[r2SCAN's bands fitted to HSE06's (with spin-orbit coupling)] chalcopyrite CdGeP2 (#122): energy gap Eg of the band structure used, at the HSE06+SOC level = 1.95 eV
[r²SCAN] Na2HgGeO4 (I-4): density ρ = 5.37 g/cm^3, signed distance to the hull of all other phases (positive above) = 46 meV per atom, atomization energy per atom = 3.75 eV per atom